RbMgSb (P4/nmm)
functional: WC
mh* (harmonic average over directions): 0.496 m_0

CdHgZnS3 (Imm2, No. 44)
functional: DFT (PBEsol)
frequency of the lowest Γ-point optical mode (negative values denote imaginary frequencies): 32.12 cm⁻¹

Au2ZnSiS4 (Pmn21, No. 31), -2.4% biaxial strain in the (001) plane
functional: r2SCAN meta-GGA
remark: without LO-TO splitting
top zone-centre optical mode: 521 cm⁻¹

Ca2P (Pnnm, No. 58)
functional: r2SCAN meta-GGA
electronic density of states near the Fermi level (within about 0.2 eV): 0.771 states/eV per atom

Sr6AlFeO2 (Fm-3m, No. 225)
functional: WC
magnetic moment per atom: 0.19 μB per atom

Y6WO12 (R-3), -1.2% uniaxial strain along [0001]
functional: r2SCAN meta-GGA
remark: without LO-TO splitting
top zone-centre optical mode: 806 cm⁻¹

Ga4NP3 (Pmm2, No. 25)
functional: GFN1-xTB (tight binding)
frequency of the lowest Γ-point optical mode (negative values denote imaginary frequencies): 80.76 cm⁻¹

TaV3Sn4 (Amm2)
functional: PET-OMat-S (machine-learned potential)
V/N: 20.5 Å³/atom